Simulation summary

| compound | system | functional | remark | result |
|---|---|---|---|---|
| amorphous-phase ZnSnO$_{3}$ | reaction Sn-O + HF → Sn-F + H-O of one molecule with one Sn-O bond, for one 2.05 Å Sn–O bond chosen for its low-energy transition state, attacked Sn coordinated by 6 O, leaving O by 3 Sn, Sn–O–Sn angles 109° and 144° to that bond | r2SCAN+rVV10 | a learned potential made the glass | theoretical Γ-point band gap of the cell before the molecule is introduced 1.24 eV; theoretical E$_{g}$ (supercell, Γ, pre-reaction complex) 1.25 eV |
| amorphous-phase Hf$_{2}$Si$_{2}$O$_{5}$N$_{2}$ | reaction Hf-N + H2 → Hf-H + H-N of one molecule with one Hf-N bond, at a typical Hf–N linkage of 2.41 Å, target Hf bonded to 5 O and 3 N, leaving N to 2 Si and 2 Hf, with Hf–N–X angles of 90°, 97° and 129° | r2SCAN+rVV10 | a learned potential made the glass; the attacked bond doesn't fully break; the search may have missed a lower form; the product is barely a minimum | theoretical Γ-point electronic gap of the cell in the reaction's final state 3.38 eV |
| amorphous InGaZnO4 | reaction Zn-O + CH3OH → Zn-OCH3 + H-O of one molecule with one Zn-O bond, at one 1.99 Å bond picked as typical, with the attacked Zn bonded to 5 O, and the leaving O to 3 Zn and 1 Ga at angles of 101°, 105° and 132° to the bond | PBE0-D3(BJ) on r2SCAN+rVV10 geometries | a learned potential made the glass; a higher saddle may lie on the way | theoretical gamma-point energy gap of the simulation cell at the TS geometry 3.40 eV |
| porous organosilicate glass (SiCOH) with a CH3:Si ratio of 2:3 (Si$_{27}$C$_{18}$O$_{45}$H$_{54}$ model) | reaction Si-O + CH3OH → Si-OCH3 + H-O of one molecule with one Si-O bond, scission of a representative 1.62 Å bond, with 3 O and 1 C around the attacked silicon and 2 Si subtending 139° at the leaving oxygen | PBE0-D3(BJ) on r2SCAN+rVV10 geometries | the glass is a bond-switching model | theoretical Γ-point band gap of the cell before the molecule is introduced 7.77 eV; theoretical E$_{g}$ (supercell, Γ, pre-reaction complex) 6.96 eV; theoretical gamma-point energy gap of the simulation cell at the TS geometry 6.83 eV; theoretical Γ-point electronic gap of the cell in the reaction's final state 7.55 eV |
| borophosphosilicate glass (Si$_{28}$B$_{6}$P$_{4}$O$_{75}$, B:P:Si = 3:2:14) | reaction B-O + CH3OH → B-OCH3 + H-O of one molecule with one B-O bond, at one 1.35 Å bond selected for low product energy, attacked B coordinated by 3 O, leaving O by 1 B and 1 Si, B–O–Si angle 155° | PBE0-D3(BJ) on r2SCAN+rVV10 geometries | the glass is a bond-switching model; a higher saddle may lie on the way | theoretical gamma-point energy gap of the simulation cell at the TS geometry 7.40 eV |